Computed values

monoclinic O10SSeSn2 [C2], P = 3 GPa by SevenNet-0+D3(BJ) (machine-learned potential) → volume 13.2 Å³ per atom